Simulation summary

crystal; space group; functional; result
Bi1 Sb2 Se1 Y4; P2/m; r2SCAN+rVV10; bulk modulus 68 GPa
SrAg2Zn2; P4/nmm; r2SCAN; "permittivity at 633 nm (ε1) -18; permittivity at 633 nm (ε2) 12"
lanthanum palladium germanide La4PdGe; Pmmn; r2SCAN; "permittivity at 633 nm (ε1) -1.8; permittivity at 633 nm (ε2) 20"
La8GaAl2; C2/m; r2SCAN; calculated band gap 0.0 eV